{"formula": "RhZnSb", "sg": "F-43m", "xc": "DFT-r2SCAN", "ΔE_f [eV per atom]": -0.36}
{"formula": "O48PdSn15Ti8", "sg": "Cmm2, #35", "xc": "DFT-HSE06", "calculated band gap with SOC [eV]": 3.20, "ρ [g/cm^3]": 6.16, "formation energy ΔE_cp relative to the most competing phases [meV per atom]": 45}
{"formula": "Ni15Sc6Si7", "sg": "R3m, #160", "xc": "DFT-r2SCAN", "bulk modulus B [GPa]": 163}
{"formula": "NbPdSTa6", "sg": "P4/nmm, #129", "xc": "rev-vdW-DF2", "net magnetization [μ_B/atom]": 0.00}
{"formula": "Al14GaIn2Sb17", "sg": "Cm, #8", "xc": "r2SCAN+rVV10", "volume [Å3/atom]": 29.7}
{"formula": "ErRbS2", "sg": "R-3m, #166", "case": "carriers: holes", "xc": "HSE06 with spin-orbit coupling where it matters, at 300 K", "remark": "without spin-orbit coupling", "HSE06 hole DOS mass [m_0]": 1.74}
{"formula": "BiHfMoTa", "sg": "I4/mmm, #139", "xc": "DFT-PBEsol", "ρ [g/cm^3]": 12.80, "formation energy ΔE_cp relative to the most competing phases [meV per atom]": 92, "electronic density of states at the Fermi level N(E_F) [per eV per atom]": 0.81}
{"formula": "Ge4Ir8Mg3", "sg": "Pm-3m, #221", "xc": "DFT-r2SCAN", "calculated band gap [eV]": 0.00}